First-principles data

| formula | case | theory | remark | ¹⁷O Fermi contact term [MHz] | principal ¹⁷O hyperfine coupling constant of smallest magnitude [MHz] | intermediate-magnitude principal value of the ¹⁷O hyperfine tensor [MHz] | largest-magnitude principal component of the oxygen-17 hyperfine interaction [MHz] |
|---|---|---|---|---|---|---|---|
| amorphous InGaZnO<sub>4</sub> quenched at 3 K/ps | O atom (neighbours Ga at 1.87 Å (which has 4 O), Zn at 1.93 Å (4 O), Zn at 2.06 Å (4 O), Zn at 2.20 Å (4 O); 2.64 Å from the defect) at an O vacancy (charge +1; the missing O was bonded to 1 In, 1 Ga and 2 Zn; nearest metals Zn at 1.9 Å, Ga at 2.0 Å, In at 2.5 Å, Zn at 2.9 Å and Ga at 3.7 Å) | LAK on r2SCAN geometries | not checked against measurements; a learned potential made the glass; this form is never the stable one in HSE06 | -62.1 | -51.6 | -52.0 | -82.5 |